Lu₂CuAu (space group Fm-3m, cubic), in the Y₂CuAu lattice by hybrid DFT (HSE06) (remark: without LO-TO splitting) → highest optical phonon frequency at Γ 110 cm-1